First-principles data

MACE-MPA-0 (machine-learned potential) run on PbFCl-type YOCl(100) surface, t_film = 5.8 Å finished: surface energy per unit area = 0.77 J/m2
WC run on Rb₂RhF₆(11-20) surface in P-3m1, t_film = 8.8 Å (remark: doubtful: it includes the strain energy of another functional's geometry) finished: surface energy per unit area = 0.34 J/m2
LDA run on Mg₂Cd₃SeTe₄(11-20) surface in R3m, t_film = 4.5 Å (remark: doubtful: it includes the strain energy of another functional's geometry) finished: surface energy per unit area = 0.37 J/m2
SCAN+rVV10 run on BaGaAl in P4/nmm, (100) surface, 4.4 Å film (remark: doubtful: it includes the strain energy of another functional's geometry) finished: surface energy per unit area = 0.81 J/m2
GGA-PBEsol run on MnFe₇(100) surface in I4/mmm, t_film = 3.9 Å (remark: doubtful) finished: surface energy per unit area = 2.83 J/m2
HSE06 run on IrRh₂In₄(10-11) surface in R-3m, t_film = 3.8 Å (remark: doubtful: it includes the strain energy of another functional's geometry) finished: surface energy per unit area = 1.25 J/m2
mBEEF run on Pt₈Te(001) surface in I4/mmm, t_film = 4.0 Å (remark: doubtful: it includes the strain energy of another functional's geometry) finished: surface energy per unit area = 1.61 J/m2
GGA-PBEsol run on Ag₂SiTe₃(010) surface in Imm2, t_film = 6.5 Å finished: surface energy per unit area = 0.24 J/m2
LDA run on Ag₂SiSe₃(100) surface in Cmc2₁, t_film = 18.0 Å (remark: doubtful: it includes the strain energy of another functional's geometry) finished: surface energy per unit area = 0.19 J/m2
r2SCAN+D3(BJ) run on SrCu₂Se₂(11-20) surface in P-3m1, t_film = 10.3 Å finished: surface energy per unit area = 0.65 J/m2
r²SCAN run on half-Heusler ZrIrAs in F-43m, (110) surface, 4.3 Å film finished: surface energy per unit area = 1.78 J/m2
HSE12 run on TaCo₄Al₃(100) surface in I4/mmm, t_film = 4.1 Å (remark: doubtful: it includes the strain energy of another functional's geometry) finished: surface energy per unit area = 1.93 J/m2